{"formula": "m-HfO2", "case": "O-site N next to a F interstitial defect, charge -1, spin 1/2, on the O site with 3 Hf at a mean 2.08 Å, about C1 symmetry, nucleus: Hf with 6 O at 2.07 to 2.31 Å, 1 N at 2.10 Å and 1 F at 2.25 Å, 2.1 Å from the atom with the most spin", "xc": "DFT-HSE06", "remark": "this charge is never the stable one; the isotropic part lacks core polarization", "principal component of A(¹⁷⁷Hf) with the smallest absolute value [MHz]": 1.14, "hafnium-177 hyperfine interaction tensor eigenvalue with the middle absolute value [MHz]": 1.75, "¹⁷⁷Hf HFC principal value Aii (greatest in magnitude) [MHz]": 8.41}